compound, symmetry, method, remark, result, lab value
Hf2CrC3, P63/mmc, r2SCAN, -, largest atomic magnetic moment 1.44 Bohr magnetons; magnetisation μ_0M 0.00 T; unsigned degree of spin polarisation at E_F 0.00 %; energy of the lowest non-ferromagnetic order relative to the ferromagnetic state -85 meV per magnetic atom, -
FeB-type MnB, Pnma, r2SCAN, -, largest atomic magnetic moment 2.15 Bohr magnetons; magnetisation μ_0M 1.46 T; unsigned degree of spin polarisation at E_F 28 %; energy of the lowest non-ferromagnetic order relative to the ferromagnetic state 114 meV per magnetic atom, saturation moment per atom = 0.96 μB (0 K)
Y2GaRuO6, P21/c, r2SCAN, the magnetic order is undecided, largest atomic magnetic moment 0.63 Bohr magnetons; magnetisation μ_0M 0.00 T; energy of the lowest non-ferromagnetic order relative to the ferromagnetic state -1 meV per magnetic atom, -
Sc4Pd, I4/mmm, r²SCAN+rVV10, -, largest atomic magnetic moment 0.67 Bohr magnetons; magnetisation μ_0M 0.00 T; unsigned degree of spin polarisation at E_F 0.00 %; energy of the lowest non-ferromagnetic order relative to the ferromagnetic state -4 meV per magnetic atom, -
WC-type tantalum carbide, -, r2SCAN, -, largest atomic magnetic moment 0.26 Bohr magnetons; magnetisation μ_0M 0.33 T; unsigned degree of spin polarisation at E_F 10 %, -
HfNiNa2O4, "C2/c, monoclinic", r²SCAN+U, -, largest atomic magnetic moment 1.69 Bohr magnetons; magnetisation μ_0M 0.00 T; energy of the lowest non-ferromagnetic order relative to the ferromagnetic state -1 meV per magnetic atom, -
Cu2MgO3, Pmmn, r²SCAN+U+rVV10, -, largest atomic magnetic moment 0.64 Bohr magnetons; magnetisation μ_0M 0.00 T; energy of the lowest non-ferromagnetic order relative to the ferromagnetic state -86 meV per magnetic atom, "ordered moment = 0.32 μB (for Cu, very low temperature)"
trirutile WCr2O6, -, r²SCAN+U, -, largest atomic magnetic moment 2.40 Bohr magnetons; magnetisation μ_0M 0.00 T; energy of the lowest non-ferromagnetic order relative to the ferromagnetic state -10 meV per magnetic atom, "ordered moment = 2.14 μB (for Cr, 4.2 K)"
CoCs2O3, "Cmcm, orthorhombic", r²SCAN+U, -, largest atomic magnetic moment 2.84 Bohr magnetons; magnetisation μ_0M 0.00 T; energy of the lowest non-ferromagnetic order relative to the ferromagnetic state -296 meV per magnetic atom, -
MnLiF3, "P-3c1, trigonal", r²SCAN+U, the magnetic order is undecided, largest atomic magnetic moment 4.21 Bohr magnetons; magnetisation μ_0M 0.00 T; energy of the lowest non-ferromagnetic order relative to the ferromagnetic state -2.6 meV per magnetic atom, -
NiPbNa2O4, "I212121, orthorhombic", r²SCAN+U, the magnetic order is undecided, largest atomic magnetic moment 1.71 Bohr magnetons; magnetisation μ_0M 0.15 T; energy of the lowest non-ferromagnetic order relative to the ferromagnetic state -1 meV per magnetic atom, -
NbMgO3, "R3c, rhombohedral", HSE06, -, largest atomic magnetic moment 0.45 Bohr magnetons; magnetisation μ_0M 0.21 T; energy of the lowest non-ferromagnetic order relative to the ferromagnetic state 6 meV per magnetic atom, -